Calculated properties

Q: What does r²SCAN give for nitrogen substituting for oxygen in amorphous InGaZnO4 with a low density of 5.53 g/cm³ (fourfold O site in the pristine host, with Zn at 1.98 Å and In at 2.15, 2.40 and 2.40 Å) (remark: a learned potential made the glass; not checked against measurements, and a related check on crystals missed; a single hole may be bound too weakly; one site in one model)?
A: The (0/+) defect level below the bottom of the conduction band is 0.14 eV, the (-/0) defect level below the bottom of the conduction band is 0.41 eV, the (0/+) defect level above the top of the valence band is 1.25 eV and the (-/0) defect level above the top of the valence band is 0.99 eV.